Simulation summary

Q: What does r²SCAN+rVV10 give for the (001) surface plane of Ag<sub>2</sub>HgSeSiTe<sub>3</sub> [Cm]?
A: The surface energy per unit area is 0.35 J m⁻².

Q: What does r²SCAN give for the (0001) surface of Zr5Sb3P [P63/mcm]?
A: The surface energy per unit area is 1.24 J m⁻².

Q: What does r²SCAN+rVV10 give for the (110) surface plane of Ag<sub>2</sub>GeHgS<sub>2</sub>Te<sub>2</sub> [C2]?
A: The surface energy per unit area is 0.29 J m⁻².

Task: estimate the r²SCAN result for the (100) surface of Y3Ni6Ga2 [Im-3m] (no spin).
Answer: surface energy per unit area 1.63 J m⁻²

Q: What does r²SCAN give for the (1-10) surface plane of C<sub>16</sub>O<sub>48</sub>ReTi<sub>7</sub> [P-1]?
A: The surface energy per unit area is 0.72 J m⁻².

Task: estimate the r²SCAN result for the (311) surface of Co7InN2 [Fm-3m].
Answer: surface energy per unit area 1.79 J m⁻²

Q: What does r²SCAN+rVV10 give for the (001) surface plane of ordered Mg<sub>0.75</sub>Hg<sub>0.25</sub>Te [I-42m]?
A: The surface energy per unit area is 0.43 J m⁻².

Q: What does r²SCAN give for the (001) surface plane of Ba<sub>3</sub>In<sub>2</sub>O<sub>5</sub>Te [P4/mmm] (remark: may be polar)?
A: The surface energy per unit area is 1.05 J m⁻².

Task: estimate the r²SCAN result for the (103) surface of Ti3ON [Imm2].
Answer: surface energy per unit area 1.60 J m⁻²

Task: estimate the r²SCAN result for the (001) surface of LiHgAsO4 [Cmcm].
Answer: surface energy per unit area 0.35 J m⁻²

Task: estimate the r²SCAN result for the (10-10) surface of Ti2IrAl3 [P63/mmc].
Answer: surface energy per unit area 1.65 J m⁻²

Q: What does r²SCAN give for the (010) surface plane of La<sub>17</sub>MnO<sub>36</sub>Sn<sub>6</sub> [P1] (remark: perhaps lowered by a distortion)?
A: The surface energy per unit area is 0.72 J m⁻².

Task: estimate the r²SCAN result for the (20-21) surface plane of η-MgZn<sub>2</sub>.
Answer: surface energy per unit area 0.99 J m⁻²

Task: estimate the r²SCAN result for the (11-1) surface plane of Rh<sub>2</sub>Th<sub>5</sub> [C2/c].
Answer: surface energy per unit area 1.19 J m⁻²

Task: estimate the r²SCAN result for the (100) surface plane of AlCdSSb [Pna2<sub>1</sub>].
Answer: surface energy per unit area 0.44 J m⁻²

Q: What does r²SCAN give for the (01-2) surface plane of O<sub>32</sub>PbZr<sub>15</sub> [P1]?
A: The surface energy per unit area is 1.39 J m⁻².